Simulation summary

GeSi10Sn3 (Cm, No. 8), neutral H at an interstitial site (H_i), 42-atom simulation cell / PBEsol / density of electronic states g(E) within roughly 0.4 eV on either side of the Fermi level 0.090 states/eV per atom
CoNi3Pt2 (P-3m1, No. 164) / EAM (force field) / incompressibility 188 GPa
Ga2TeS, neutral S vacancy in a sheet, 32-atom cell / r2SCAN / out-of-plane distance between the outermost atoms 5.209 Å / average outward movement of the atoms coordinating the defect site -0.250 Å / maximum host-atom displacement 0.684 Å
Co2CuRu (R3m, No. 160) / optB88-vdW / density of electronic states g(E) within roughly 0.4 eV on either side of the Fermi level 1.274 states/eV per atom / spin polarization P close to the Fermi level -27.77 % / maximum spin magnetic moment on a single atom 1.610 μB
BiTe2Br4 (P-1), sheet, 2 layers / SCAN+rVV10 / computed band gap Eg 1.21 eV
AlAuTi (I4mm, No. 107), In substituting for Al (InAl), 1/9 substitution / r2SCAN / density of electronic states g(E) within roughly 0.4 eV on either side of the Fermi level 0.567 states/eV per atom
tetragonal PbTiO3 (P4mm), Lu substituting for Ti, 1 in 8 / PBEsol / computed largest energy gap near the Fermi level 1.880 eV / computed occupied-unoccupied gap 0.000 eV
Hg2InRbTe4 (I222, No. 23) / PBEsol / formation energy from the elements -0.38 eV atom⁻¹
Cl6HgPdTl2 (C2/m, No. 12) / MACE-MPA-0 (machine-learned potential) / formation energy from the elements -0.87 eV atom⁻¹
AgCu6In (P-6m2, No. 187), neutral Cu-site vacancy (VCu) (site 2 of 2), 24-atom simulation cell, with respect to the elemental phases / PBEsol / defect formation energy 0.78 eV
Cu2La3Sn2(1 0 0) (Immm, No. 71), d_slab = 8.8 Å / LDA (remark: doubtful) / work function φ 3.08 eV
SrAg6In4 (P3), Ge substituting for In (11-fold site), 1 in 12 / r2SCAN / density of electronic states g(E) within roughly 0.4 eV on either side of the Fermi level 0.357 states/eV per atom
NbSn2(1 0 1) (I4/mcm, No. 140), d_slab = 6.5 Å / r2SCAN (remark: doubtful: the cells may differ in a second way, such as a distortion that only some of them made, so their differences needn't come from the stated change) / surface energy σ 1.00 J m⁻²
Au2SiTe4(1 0 1) (I-42m, No. 121), d_slab = 10.4 Å / PBEsol / work function φ 4.87 eV
BiIrSc (F-43m, No. 216), neutral Ar at an interstitial site (Ar_i), 24-atom simulation cell / PBEsol / density of electronic states g(E) within roughly 0.4 eV on either side of the Fermi level 0.735 states/eV per atom
AlCu2Mg9Pd4 (P1, No. 1), two solute atoms far from each other / LDA / density of electronic states g(E) within roughly 0.4 eV on either side of the Fermi level 0.344 states/eV per atom
AgCu6 (Immm) / vdW-DF-cx / density of electronic states g(E) within roughly 0.2 eV on either side of the Fermi level 0.269 states/eV per atom
Ir4PbSn3 (Imm2, No. 44) / MACE-MPA-0 (machine-learned potential) / Hill-averaged shear modulus GH 53.29 GPa / aggregate Young's modulus Y (VRH) 143.6 GPa / maximum zone-centre vibrational frequency of the computational cell 166.6 cm-1 / ΔE_mix vs. P63/mmc IrSn and P63/mmc IrPb 1.366 meV per atom / Poisson's ratio (Hill) 0.347 / longitudinal sound velocity vl (polycrystalline) 4.096 km s⁻¹
ClLiO2 (P4_2/ncm, No. 138), 2D form, layer count 2 / rev-vdW-DF2 / hole conductivity effective mass (directional harmonic mean) 3.138 m₀
Ca2CoN2Ni (P4_2/mnm, No. 136), C substituting for N (CN), 1/8 substitution / r²SCAN+rVV10 / density of electronic states g(E) within roughly 0.4 eV on either side of the Fermi level 0.339 states/eV per atom / spin polarization P close to the Fermi level 32.79 % / M_tot per cell 3.009 μB / maximum spin magnetic moment on a single atom 1.256 μB
Au2NiSc3 (P4/mmm, No. 123), Cd substituting for Au (CdAu), 1/8 substitution / vdW-DF-cx / density of electronic states g(E) within roughly 0.4 eV on either side of the Fermi level 0.802 states/eV per atom
In2GaPAs2 (P3m1), Al substituting for In (site 3 of 4), 1 in 12 / r²SCAN+rVV10 / computed largest energy gap near the Fermi level 0.211 eV / computed occupied-unoccupied gap 0.211 eV
rock-salt gallium monotelluride (Fm-3m, No. 225), Sb substituting for Ga (SbGa), 1/16 substitution / r2SCAN / density of electronic states g(E) within roughly 0.4 eV on either side of the Fermi level 0.384 states/eV per atom
NiPt2Rh21 (Immm, No. 71) / PET-OMat-S (machine-learned potential) / Hill-averaged shear modulus GH 134.3 GPa / aggregate Young's modulus Y (VRH) 340.1 GPa / maximum zone-centre vibrational frequency of the computational cell 238.7 cm-1 / ΔE_mix vs. Fm-3m Rh7Pt and Fm-3m Rh7Ni -1.209 meV per atom / Poisson's ratio (Hill) 0.266 / longitudinal sound velocity vl (polycrystalline) 5.727 km s⁻¹